Computed values

| crystal | symmetry | case | method | remark | log10 of the vacancy concentration per host atom required to trap 50% of the F at 100 °C | log10 of the vacancy concentration per host atom required to trap 50% of the F at 400 °C | log10 of the vacancy concentration per host atom required to trap 50% of the F at 800 °C |
|---|---|---|---|---|---|---|---|
| hafnium metal | P6_3/mmc, #194 | F at a vacancy trap site | DFT-r2SCAN | not checked against measurements | -10.8 | -6.4 | -4.3 |
| platinum dialuminide | Fm-3m, #225 | F bound to the Pt vacancy | r2SCAN+rVV10 on rescaled r2SCAN geometries | not checked against measurements; the lowest interstitial has a host atom off its site, which may take a high barrier to reach; in the undisturbed crystal it would dissolve less, bind to vacancies more strongly and perhaps move faster | -24.1 | -13.5 | -8.5 |